Calculated properties

| compound | space group | case | functional | remark | formation energy [eV/atom] |
|---|---|---|---|---|---|
| Ir2In5 | C2/c | - | HSE06 | - | -0.30 |
| CdPb2SeO6 | Fm-3m, #225 | - | r²SCAN | - | -1.02 |
| InPTe | C2/m | - | r²SCAN | doubtful: it includes the strain energy of another functional's geometry | -0.13 |
| TaZr4C5 | I4/m, #87 | - | HSE06 | - | -0.99 |
| MoRe3O12 | Pmmm, #47 | - | PBEsol | doubtful: two programs disagree under PBEsol | -1.75 |
| Sn3SiC6 | R3m, #160 | - | vdW-DF | doubtful: it includes the strain energy of another functional's geometry | 1.29 |
| SnInCu2 | Pmmn, #59 | input structure in space group P21/m | MS1 | doubtful: it includes the strain energy of another functional's geometry | -0.05 |
| NbCu3Se4 | I-42m, #121 | - | LDA | doubtful: it includes the strain energy of another functional's geometry | -0.19 |